Calculated properties

DD-r2SCAN predicts that a defect pair of C on the Si site and a vacant Si site in 4H-CSi (on the hexagonal site of Si and the hexagonal site of Si, net spin 1 μB at charge +1 and 0 μB at charge 0) (remark: the same atoms are lower as another defect; may be a broken-symmetry spin state; the spin is unsure; such barriers missed their lab check, and real ones can be far lower) has a classical barrier for hole capture at charge state 0 (configuration-coordinate diagram) of 0.00 eV.
DD-r2SCAN gives Sc on Hf's site next to interstitial Cu in monoclinic HfO2 [P21/c] (net spin 1 μB at charge -1 and 0 μB at charge -2) (remark: one charge is never the lowest (negative U); such barriers missed their lab check, and real ones can be far lower) a classical electron capture barrier at charge -1 from the configuration coordinate diagram of 0.01 eV and a Marcus activation energy for electron capture by the defect in charge state -1 of 0.01 eV.
HISS predicts that Ga-site Na in monoclinic Ga2O3 (on the Ga site with 6 O neighbours at a mean 2.00 Å, net spin 1 μB at charge +1 and 0 μB at charge 0) (remark: such barriers missed their lab check, and real ones can be far lower) has a classical electron capture barrier at charge +1 from the configuration coordinate diagram of 0.96 eV and a Marcus activation energy for electron capture by the defect in charge state +1 of 0.99 eV.
HISS gives Ti-site Zn in tetragonal O3SrTi (net spin 0 μB at charge 0 and 1 μB at charge -1) (remark: one charge is never the lowest (negative U); one vibration describes it poorly; depends on the cell's size; may include a distortion of the host itself; such barriers missed their lab check, and real ones can be far lower) a classical barrier for hole capture at charge state -1 (configuration-coordinate diagram) of 0.48 eV.
DD-r2SCAN predicts that C on O's site in hexagonal La2O3 [P-3m1] (net spin 0 μB at charge +4 and 1 μB at charge +3, in a metastable form at charge +4) (remark: one charge is never the lowest (negative U); from an extrapolated curve; such barriers missed their lab check, and real ones can be far lower) has a classical electron capture barrier at charge +4 from the configuration coordinate diagram of 0.64 eV.
r2SCAN meta-GGA gives O on the N site in sinoite (N2OSi2) (net spin 0 μB at charge +1 and 1 μB at charge 0) (remark: one charge is never the lowest (negative U); one vibration describes it poorly; from an extrapolated curve; such barriers missed their lab check, and real ones can be far lower) a classical electron capture barrier at charge +1 from the configuration coordinate diagram of 0.41 eV, a Marcus activation energy for electron capture by the defect in charge state +1 of 0.15 eV and a Marcus activation energy for hole capture by the defect in charge state 0 of 0.06 eV.
HSE06 hybrid DFT predicts that a defect pair of C on a lattice site and an interstitial Co atom in Si (net spin 2 μB at charge +1 and 1 μB at charge 0) (remark: the pair isn't bound at some charges; such barriers missed their lab check, and real ones can be far lower) has a classical electron capture barrier at charge +1 from the configuration coordinate diagram of 0.04 eV, a Marcus activation energy for electron capture by the defect in charge state +1 of 0.05 eV and a Marcus activation energy for hole capture by the defect in charge state 0 of 0.03 eV.
DD-r2SCAN predicts that Cr on Ge's site in rutile GeO2 [P42/mnm] (net spin 2 μB at charge 0 and 3 μB at charge -1) (remark: such barriers missed their lab check, and real ones can be far lower) has a classical electron capture barrier at charge 0 from the configuration coordinate diagram of 1.43 eV, a Marcus activation energy for electron capture by the defect in charge state 0 of 1.51 eV, a classical barrier for hole capture at charge state -1 (configuration-coordinate diagram) of 0.20 eV and a Marcus activation energy for hole capture by the defect in charge state -1 of 0.18 eV.
r2SCAN meta-GGA gives a vacancy of As next to interstitial H in zinc-blende GaAs [F-43m] (net spin 0 μB at charge 0 and 1 μB at charge -1, in a metastable form at charge 0 and -1) (remark: one charge is never the lowest (negative U); the carrier changes its orbital on the way; such barriers missed their lab check, and real ones can be far lower) a classical electron capture barrier at charge 0 from the configuration coordinate diagram of 0.10 eV.
HISS predicts that Al-site La in alpha-Al2O3 [R-3c] (net spin 1 μB at charge +1 and 0 μB at charge 0) (remark: the carrier changes its orbital on the way; from an extrapolated curve; such barriers missed their lab check, and real ones can be far lower) has a classical barrier for hole capture at charge state 0 (configuration-coordinate diagram) of 0.01 eV.
HISS predicts that Mg-site Tc in MgO (net spin 3 μB at charge +2 and 2 μB at charge +1) (remark: the carrier changes its orbital on the way; from an extrapolated curve; such barriers missed their lab check, and real ones can be far lower) has a classical electron capture barrier at charge +2 from the configuration coordinate diagram of 2.06 eV.
HISS gives Al-site P in AlN (net spin 0 μB at charge 0 and 1 μB at charge -1) (remark: one charge is never the lowest (negative U); the carrier changes its orbital on the way; from an extrapolated curve; such barriers missed their lab check, and real ones can be far lower) a classical electron capture barrier at charge 0 from the configuration coordinate diagram of 0.13 eV.
HSE06 hybrid DFT predicts that a defect pair of Ga-site Be and Ga-site Mg in GaN (net spin 1 μB at charge -1 and 0 μB at charge -2) (remark: the pair isn't bound at some charges; such barriers missed their lab check, and real ones can be far lower) has a classical electron capture barrier at charge -1 from the configuration coordinate diagram of 0.78 eV.
HISS predicts that a vacancy of Sc in cubic Sc2O3 [Ia-3] (on the Sc site with 6 O neighbours at a mean 2.12 Å, net spin 0 μB at charge -1 and 1 μB at charge -2, in a metastable form at charge -2) (remark: one charge is never the lowest (negative U); a lower electronic state was found; the carrier changes its orbital on the way; one vibration describes it poorly; from an extrapolated curve; such barriers missed their lab check, and real ones can be far lower) has a classical electron capture barrier at charge -1 from the configuration coordinate diagram of 0.05 eV.
DD-r2SCAN predicts that a defect pair of Zn-site Li and a vacant In site in monoclinic GaInO4Zn [P2/m] (with its cations ordered, on the In site with 6 O neighbours at a mean 2.19 Å, net spin 1 μB at charge -1 and 2 μB at charge -2, in a metastable form at charge -1) (remark: may be a broken-symmetry spin state; one charge is never the lowest (negative U); the carrier's state changes on the way, so the curve is extrapolated; the carrier changes its orbital on the way; from an extrapolated curve; such barriers missed their lab check, and real ones can be far lower) has a classical electron capture barrier at charge -1 from the configuration coordinate diagram of 0.24 eV.
r2SCAN meta-GGA gives Mg on Hf's site next to interstitial H in HfZrO4 [Pc] (net spin 1 μB at charge +2 and 0 μB at charge +1, in a metastable form at charge +1) (remark: one charge would lose its carrier to a band; the host also self-traps holes; from an extrapolated curve; such barriers missed their lab check, and real ones can be far lower) a classical barrier for hole capture at charge state +1 (configuration-coordinate diagram) of 0.32 eV and a Marcus activation energy for hole capture by the defect in charge state +1 of 0.32 eV.
HSE06 hybrid DFT predicts that a defect pair of a vacant In site and a vacant O site in bixbyite In2O3 (on the In site with 6 O neighbours at a mean 2.19 Å, net spin 1 μB at charge +2 and 0 μB at charge +1) (remark: one charge is never the lowest (negative U); a lower electronic state was found; such barriers missed their lab check, and real ones can be far lower) has a classical electron capture barrier at charge +2 from the configuration coordinate diagram of 0.04 eV and a Marcus activation energy for electron capture by the defect in charge state +2 of 0.03 eV.
HSE06 hybrid DFT predicts that a defect pair of C on a lattice site and N on a lattice site in Ge (net spin 0 μB at charge -1 and 1 μB at charge -2, in a metastable form at charge -1) (remark: it has rearranged away from the named sites; one charge is never the lowest (negative U); depends on the cell's size; such barriers missed their lab check, and real ones can be far lower) has a classical electron capture barrier at charge -1 from the configuration coordinate diagram of 0.16 eV, a Marcus activation energy for electron capture by the defect in charge state -1 of 0.22 eV and a Marcus activation energy for hole capture by the defect in charge state -2 of 0.30 eV.
HISS predicts that an interstitial C atom in monoclinic O2Zr [P21/c] (net spin 0 μB at charge +4 and 1 μB at charge +3, in a metastable form at charge +4) (remark: one charge is never the lowest (negative U); the host also self-traps holes; such barriers missed their lab check, and real ones can be far lower) has a classical barrier for hole capture at charge state +3 (configuration-coordinate diagram) of 0.12 eV and a Marcus activation energy for hole capture by the defect in charge state +3 of 0.13 eV.
HSE06 hybrid DFT predicts that Y-site Co in cubic O3Y2 (on the Y site with 6 O neighbours at a mean 2.28 Å, net spin 3 μB at charge +1 and 4 μB at charge 0, in a metastable form at charge +1) (remark: the same atoms are lower as another defect; the host also self-traps holes; such barriers missed their lab check, and real ones can be far lower) has a classical barrier for hole capture at charge state 0 (configuration-coordinate diagram) of 0.02 eV and a Marcus activation energy for hole capture by the defect in charge state 0 of 0.03 eV.
HISS predicts that a defect pair of a vacant Si site and an interstitial H atom in alpha-quartz O2Si (net spin 0 μB at charge -1 and 1 μB at charge -2) (remark: a lower electronic state was found; one charge is never the lowest (negative U); one vibration describes it poorly; such barriers missed their lab check, and real ones can be far lower) has a classical electron capture barrier at charge -1 from the configuration coordinate diagram of 0.17 eV.
HISS predicts that Ti-site Co in anatase O2Ti (net spin 3 μB at charge +2 and 2 μB at charge +1, in a metastable form at charge +2) (remark: the same atoms are lower as another defect; the host also self-traps holes; such barriers missed their lab check, and real ones can be far lower) has a classical barrier for hole capture at charge state +1 (configuration-coordinate diagram) of 0.01 eV and a Marcus activation energy for hole capture by the defect in charge state +1 of 0.01 eV.
r2SCAN meta-GGA gives interstitial P in zinc-blende GaP [F-43m] (net spin 0 μB at charge +1 and 1 μB at charge 0, in a metastable form at charge +1) (remark: such barriers missed their lab check, and real ones can be far lower) a classical barrier for hole capture at charge state 0 (configuration-coordinate diagram) of 0.00 eV and a Marcus activation energy for hole capture by the defect in charge state 0 of 0.00 eV.
HISS predicts that a defect pair of an interstitial O atom and an interstitial O atom in β-N4Si3 (net spin 1 μB at charge -1 and 0 μB at charge -2) (remark: from an extrapolated curve; such barriers missed their lab check, and real ones can be far lower) has a classical barrier for hole capture at charge state -2 (configuration-coordinate diagram) of 0.49 eV.